Calculated properties

[HSE06] BN (#216), substitutional Zr impurity at the B site adjacent to the B vacancy (ZrB–VB), most stable configuration on the diffusion path (remark: not checked against measurements): relaxation volume (charge -2, Fermi level at the valence band top) = 16.4 Å³, relaxation volume (charge -2, Fermi level at the conduction band bottom) = 15.3 Å³
[DD-r²SCAN] zinc-blende ZnS, S-on-Zn antisite (SZn), ground-state configuration in each charge state (remark: not checked against measurements): relaxation volume (charge +1, Fermi level at the valence band top) = 15.5 Å³, relaxation volume (charge +1, Fermi level at the conduction band bottom) = 25.4 Å³, slope of the formation energy with tensile biaxial strain in the (001) plane (charge +1, Fermi level at the valence band top, minimum over orientations) = -87 meV/%, slope of the formation energy with tensile biaxial strain in the (001) plane (charge +1, Fermi level at the valence band top, maximum over orientations) = -11 meV/%, slope of the formation energy with tensile strain under uniaxial stress along [110] (charge +1, Fermi level at the valence band top, minimum over orientations) = -49 meV/%, slope of the formation energy with tensile strain under uniaxial stress along [110] (charge +1, Fermi level at the valence band top, maximum over orientations) = 37 meV/%